{"formula": "SiO2 on the (0001) and (000-1) surfaces of 4H-SiC", "case": "Si atom (bonded to 3 C at 1.90 to 1.95 Å and 1 Si at 2.51 Å; 1.9 Å from the defect's centre; 3.2 Å into the 4H-SiC from the interface at the Si face (0001) of 4H-SiC) at a C vacancy (charge -2; 1.3 Å into the 4H-SiC from the interface at the Si face (0001) of 4H-SiC) in a stack", "xc": "hybrid DFT (HSE06)", "remark": "one small model of the interface", "IAO atomic charge of silicon in the electronic ground state [e]": 0.60}
{"formula": "Si(110)–SiO2 interface", "case": "Si atom (bonded to 1 O at 1.65 Å and 3 Si at 2.33 to 2.38 Å; bonded to the added O; 0.8 Å into the Si from the interface) at interstitial O (charge 0; 0.7 Å into the Si from the interface) in a stack", "xc": "hybrid DFT (HSE06)", "remark": "one small model of the interface", "IAO atomic charge of silicon in the electronic ground state [e]": 0.37}